Computed values

When a two-dimensional (2D) nanosheet of Pt₃S₂Te₄ is calculated with DFT-LDA, the ionization potential (IP) is 4.9 eV.
We ran r2SCAN meta-GGA on a (112̄0)-oriented surface of TaNiCu in P6̄m2, hexagonal (thickness t = 4.1 Å) and found that its mean NN distance is 2.571 Å, its slab thickness d between the centres of the outermost atoms is 2.850 Å and its shortest nearest-neighbor distance is 2.540 Å.
We ran DFT (PBEsol) on a (100)-oriented surface of ZrCuGa in Pnma, orthorhombic (thickness t = 12.9 Å) and found that its WF is 4.7 eV.
When a sheet of VS2 in Cmce (2 layers) is calculated with rev-vdW-DF2, the energy of cleavage is 0.5 J m⁻².